First-principles data

formula	symmetry	case	functional	result
Ti₂Ga intermetallic	Cmcm, no. 63	hafnium-on-titanium substitution (Hf_Ti) (next to 4 Ga and 8 Ti), substitution level 1/24	HSE	substitution energy 0.6 eV
ScAu₃ intermetallic	Pmmn, no. 59	(100) facet, 9.6 Å slab	DFT-LDA	work function 4.8 eV
ScGa₂Al₃N₆ (scandium gallium aluminum nitride)	P3m1, no. 156	sulfur-on-nitrogen substitution (S_N) (site 4 of 6), substitution level 1/18	r²SCAN+rVV10	computed widest gap near the Fermi level 2.100 eV; computed gap between filled and empty levels 0.140 eV
Zr₅Pb₃Sn intermetallic	P6₃/mcm, no. 193	indium-on-tin substitution (In_Sn), substitution level 1/4	r²SCAN	substitution energy 0.4 eV